Simulation summary

1. CsRa<sub>2</sub>Ni<sub>2</sub>F<sub>9</sub> (space group R3m): r2SCAN+U electric field gradient (EFG) V<sub>zz</sub> at cesium nuclei 5.04 ×10²¹ V/m², cesium electric field gradient (EFG) asymmetry parameter 0.00, Cs quadrupolar coupling magnitude 0.418 MHz, Cs NQR frequency ν<sub>NQR</sub> (highest line) 0.090 MHz
2. Nb<sub>3</sub>C<sub>2</sub>S (space group P6<sub>3</sub>/mmc): r²SCAN formation energy -0.8 eV per atom
3. EuZnOSe (space group P6<sub>3</sub>mc): HSE calculated E<sub>gap</sub> 1.0 eV
4. ordered Cd<sub>0.5</sub>Zn<sub>0.5</sub>O (space group Cmc2<sub>1</sub>): r²SCAN 11 component of the elastic stiffness tensor in Voigt notation 222 GPa, 12 component of the elastic stiffness tensor in Voigt notation 81.9 GPa, 13 component of the elastic stiffness tensor in Voigt notation 105 GPa, 22 component of the elastic stiffness tensor in Voigt notation 165 GPa, 23 component of the elastic stiffness tensor in Voigt notation 127 GPa, 33 component of the elastic stiffness tensor in Voigt notation 224 GPa
5. AgSn<sub>3</sub>Se<sub>6</sub> (space group R3): r2SCAN+rVV10 selenium 4p band centre (filled states only, Fermi level at zero) -2.88 eV
6. HfFeGe (space group I4/mmm): r²SCAN DOS at the Fermi level 0.48 per eV per atom
7. C<sub>14</sub>H<sub>18</sub>CuIN<sub>4</sub>S<sub>2</sub> (space group C2/c): r2SCAN+rVV10 shifted to the HSE06 gap direct optical absorption onset E<sub>onset</sub> at 1 μm⁻¹ 3.31 eV, calculated E<sub>onset</sub> − E<sub>g</sub> 0.00 eV, direct optical absorption onset E<sub>onset</sub> at 10 μm⁻¹ 3.39 eV, direct absorption coefficient at 589 nm 0.00 per μm, ideal solar cell efficiency η (thickness L = 0.5 μm, direct absorption) 2.1 %
8. Sb<sub>16</sub>Te<sub>3</sub> (space group R-3m): r2SCAN+rVV10 product of resistivity and electron mean free path along the least favourable axis 236 ×10⁻¹⁶ Ω m²
9. PuNiAs (space group P6<sub>3</sub>/mmc): r²SCAN unscreened Drude plasma frequency ħω_p 1.57 eV, ħω of the lowest plasmon 15.27 eV, fraction of incident sunlight absorbed by an opaque specimen 53 %, luminous transmittance of a 10 nm thick film 31 %, hyperbolic window width 0.00 eV, interband ε<sub>2</sub> averaged over 800–2500 nm 20
10. C3H5CuIN3S (space group P21/c): r2SCAN+rVV10 average electron effective mass 3.50 m₀
11. LaMg<sub>6</sub>In<sub>2</sub> (space group P4/mmm): r²SCAN absorptive part of the interband relative permittivity at 3 eV 7.3, absorptive part of the interband relative permittivity at 5 eV 2.8
12. ZnNi<sub>5</sub>Se<sub>8</sub> (space group F-43m): r²SCAN 11 component of the elastic stiffness tensor in Voigt notation 113 GPa, 12 component of the elastic stiffness tensor in Voigt notation 66.6 GPa, 44 component of the elastic stiffness tensor in Voigt notation 35.3 GPa
13. CaRh<sub>4</sub>Zn<sub>8</sub> (space group I4/mmm): r²SCAN 400–700 nm absorption cross section per volume of a sphere in water in the small-particle limit 23 μm²/μm³, 700–1350 nm absorption cross section per volume of a sphere in water in the small-particle limit 5.7 μm²/μm³
14. Hf<sub>3</sub>Zn<sub>4</sub>Al<sub>2</sub> (space group C2/m): r²SCAN electric field gradient (EFG) V<sub>zz</sub> at aluminum nuclei 1.99 ×10²¹ V/m², aluminum electric field gradient (EFG) asymmetry parameter 0.12, Al quadrupolar coupling magnitude 7.06 MHz, Al NQR frequency ν<sub>NQR</sub> (highest line) 2.11 MHz
15. C<sub>11</sub>H<sub>12</sub>Cl<sub>2</sub> (space group P-1): r2SCAN+rVV10 first-neighbor distance r(C–H) 1.08 angstrom, d<sub>NN</sub>(C–C) 1.46 angstrom, first-neighbor distance r(C–Cl) 1.77 angstrom
16. CsLi2BaCl5 (space group P4/mmm): r2SCAN+rVV10 avg. Bader vol. (Cs) 36.6 Å^3, avg. Bader vol. (Li) 3.8 Å^3, avg. Bader vol. (Ba) 25.8 Å^3, avg. Bader vol. (Cl) 32.9 Å^3